compound; symmetry; theory; remark; bulk elastic modulus [GPa]
MgHgZnSe3; P3m1, #156; PET-MAD-S 1.6 (machine-learned potential); -; 50
Mn3ZnO4; P-43m, #215; HSE06; not the ground state; 128
Cd3Zn2SeTe4; I-4m2; LDA; -; 57
HfTi5C3; P31m, #157; PBEsol; -; 138
In3BN4; P-43m, #215; MACE-MPA-0 (machine-learned potential); -; 163
TaNbAg3; Cmcm, #63; PET-OMAD-S (machine-learned potential); -; 146
AgZr2Sn; I4/mmm, #139; MACE-MPA-0 (machine-learned potential); -; 106
Mg3Au2Cu; Cmmm, #65; HSE06; -; 79
MnHfH6; R-3m; PBEsol; -; 128
Cs2Rb2OAt2; I4/mmm, #139; SG4; -; 9
Sc2NiPd; P4/mmm; MACE-MPA-0 (machine-learned potential); -; 104
Cu2HgPbTe4; I-42m; PET-OMAD-S (machine-learned potential); -; 47